diamond (carbon), Si_i, defect charge -1, spin magnetic moment 1 μB; HSE06 (remark: from a small supercell, whose images affect the defect strongly); distance between Si and its nearest C neighbour: 1.63 angstrom; k_stretch(Si–C) for the nearest C: 39.6 eV/Å²; 2nd to 4th shortest Si–C interatomic distance: 1.72 angstrom; Si–C stretching force constant for the 2nd to 4th nearest C atoms: 28.4 eV/Å²; 5th shortest Si–C interatomic distance: 1.76 angstrom; spring constant along the line from silicon to the 5th closest carbon atom: 18.9 eV/Å²